formula	case	method	remark	result
gallium zinc oxide (amorphous, 2 Ga per 1 Zn)	Ga atom (with a share of the trapped electrons; neighbours O at 1.89, 1.91 and 1.97 Å; nearest metal Ga at 2.53 Å; 3.12 Å from the defect) at an O vacancy holding one H (charge -1; as H on metal; the missing O was bonded to 2 Ga and 1 Zn; nearest metals Ga at 1.8 Å, Ga at 1.9 Å, Ga at 3.1 Å, Ga at 3.1 Å and Zn at 3.3 Å)	LAK on r2SCAN geometries	such values missed their lab check; a learned potential made the glass; metals trap two of the electrons	C_Q(⁷¹Ga) -21.2 MHz; η (EFG) 0.30
indium gallium oxide (amorphous, 1 In per 2 Ga)	Ga atom (bonded to 4 O; to 5 O without the defect; 2.28 Å from the defect) at an O vacancy holding two H (charge +2; as one H on metal and a hydroxyl; the missing O was bonded to 3 Ga; nearest metals Ga at 1.8 Å, Ga at 2.3 Å, Ga at 2.7 Å, Ga at 3.0 Å and Ga at 3.0 Å)	HSE06 on r2SCAN geometries	such values missed their lab check; a learned potential made the glass	C_Q(⁷¹Ga) 25.5 MHz
indium gallium oxide (amorphous, 1 In per 5 Ga)	Ga atom (bonded to 4 O; 1.89 Å from the defect) at an O vacancy (charge +2; the missing O was bonded to 3 Ga; nearest metals Ga at 1.8 Å, Ga at 1.9 Å, Ga at 3.3 Å, Ga at 3.5 Å and Ga at 3.6 Å)	HSE06 on r2SCAN geometries	such values missed their lab check; a learned potential made the glass; includes a lasting rearrangement of the glass	C_Q(⁷¹Ga) -18.7 MHz
indium gallium oxide (amorphous, 1 In per 1 Ga)	Ga atom (bonded to 4 O; 2.73 Å from the defect) at interstitial H (charge -1; as a hydroxyl; nearest metals Ga at 2.3 Å, In at 2.6 Å, In at 2.7 Å, Ga at 2.7 Å and Ga at 2.7 Å)	r2SCAN	such values missed their lab check; a learned potential made the glass; metals trap two of the electrons, and in HSE06 such forms are almost never as stable as charge +1; includes a lasting rearrangement of the glass	C_Q(⁷¹Ga) 23.9 MHz; η (EFG) 0.76
gallium zinc oxide (amorphous, 5 Ga per 1 Zn)	Ga atom (bonded to 4 O at 1.83 to 1.88 Å), pristine structure from quench run 5	r2SCAN	such values missed their lab check; a learned potential made the glass	C_Q(⁷¹Ga) -7.5 MHz; η (EFG) 0.44
a-Ga2O3	Ga atom (bonded to 4 O; 3.06 Å from the defect) at an O vacancy (charge +2; the missing O was bonded to 3 Ga; nearest metals Ga at 1.8 Å, Ga at 2.5 Å, Ga at 2.5 Å, Ga at 2.5 Å and Ga at 3.1 Å)	LAK on r2SCAN geometries	such values missed their lab check; a learned potential made the glass; includes a lasting rearrangement of the glass	C_Q(⁷¹Ga) 24.7 MHz
gallium zinc oxide (amorphous, 1 Ga per 2 Zn)	Ga atom (bonded to 4 O at 1.82 to 1.88 Å), pristine structure from quench run 5	HSE06 on r2SCAN geometries	such values missed their lab check; a learned potential made the glass	C_Q(⁷¹Ga) 13.8 MHz
indium gallium oxide (amorphous, 2 In per 1 Ga)	Ga atom (with a share of the trapped electrons; neighbours O at 1.85, 1.87 and 1.89 Å; nearest metal In at 2.79 Å; 1.69 Å from the defect) at an O vacancy (charge 0; the missing O was bonded to 2 In and 1 Ga; nearest metals In at 1.6 Å, Ga at 1.7 Å, In at 2.6 Å, In at 3.3 Å and In at 3.6 Å)	r2SCAN	such values missed their lab check; a learned potential made the glass; the sign means little, as η is near 1	C_Q(⁷¹Ga) 10.2 MHz; η (EFG) 0.77
a-InGaZnO (In:Ga:Zn = 1:2:1)	Ga atom (bonded to 4 O; 2.77 Å from the defect) at interstitial H (charge +1; as a hydroxyl; nearest metals Ga at 2.4 Å, Ga at 2.8 Å, Ga at 2.8 Å, Zn at 2.8 Å and Ga at 2.9 Å)	HSE06 on r2SCAN geometries	such values missed their lab check; a learned potential made the glass; includes a lasting rearrangement of the glass	C_Q(⁷¹Ga) -6.7 MHz
gallium zinc oxide (amorphous, 1 Ga per 5 Zn)	Ga atom (bonded to 4 O; 3.94 Å from the defect) at an O vacancy holding two H (charge +2; as one H on metal and a hydroxyl; the missing O was bonded to 2 Ga and 1 Zn; nearest metals Ga at 1.7 Å, Zn at 2.0 Å, Ga at 2.9 Å, Zn at 3.0 Å and Ga at 3.3 Å)	LAK on r2SCAN geometries	such values missed their lab check; a learned potential made the glass	C_Q(⁷¹Ga) -11.9 MHz
indium gallium oxide (amorphous, 3 In per 1 Ga)	Ga atom (bonded to 6 O; 2.41 Å from the defect) at two interstitial H from a split H2 (charge 0; as one H on metal and a hydroxyl; the metals nearest to either H are In at 1.9 Å, In at 2.4 Å, Ga at 2.4 Å, In at 2.5 Å and In at 2.9 Å)	r2SCAN	such values missed their lab check; a learned potential made the glass; the sign means little, as η is near 1	C_Q(⁷¹Ga) 12.3 MHz; η (EFG) 0.90
a-InGaZnO (In:Ga:Zn = 1:4:1)	Ga atom (bonded to 4 O; 3.65 Å from the defect) at an O vacancy holding two H (charge +2; as one H on metal and a hydroxyl; the missing O was bonded to 1 In, 1 Ga and 1 Zn; nearest metals Ga at 2.1 Å, Zn at 2.2 Å, In at 2.7 Å, Ga at 2.8 Å and Zn at 3.1 Å)	LAK on r2SCAN geometries	such values missed their lab check; a learned potential made the glass	C_Q(⁷¹Ga) -11.1 MHz
a-InGaZnO (In:Ga:Zn = 3:2:1)	Ga atom (bonded to 4 O; 3.57 Å from the defect) at an O vacancy holding one H (charge +1; as H on metal; the missing O was bonded to 1 In, 1 Ga and 2 Zn; nearest metals In at 2.0 Å, Zn at 2.1 Å, Zn at 2.3 Å, Ga at 2.5 Å and In at 3.6 Å)	HSE06 on r2SCAN geometries	such values missed their lab check; a learned potential made the glass; includes a lasting rearrangement of the glass	C_Q(⁷¹Ga) 15.4 MHz
a-InGaZnO (In:Ga:Zn = 1:3:2)	Ga atom (bonded to 5 O; 3.68 Å from the defect) at an O vacancy with one H 3.9 Å away (charge -1; as H on metal; the missing O was bonded to 1 Ga and 3 Zn; the metals nearest to the vacant site are Ga at 1.6 Å, Zn at 1.6 Å, Ga at 2.0 Å, Ga at 3.2 Å and Ga at 3.3 Å)	LAK on r2SCAN geometries	such values missed their lab check; a learned potential made the glass; it may ionize in a larger cell; metals trap two of the electrons, and in HSE06 such forms are almost never as stable as charge +1	C_Q(⁷¹Ga) 35.8 MHz
gallium zinc oxide (amorphous, 1 Ga per 1 Zn)	Ga atom (bonded to 4 O; 3.31 Å from the defect) at an O vacancy (charge 0; the missing O was bonded to 1 Ga and 3 Zn; nearest metals Zn at 1.6 Å, Zn at 1.6 Å, Zn at 1.9 Å, Ga at 2.2 Å and Ga at 3.2 Å)	HSE06 on r2SCAN geometries	such values missed their lab check; a learned potential made the glass	C_Q(⁷¹Ga) -7.6 MHz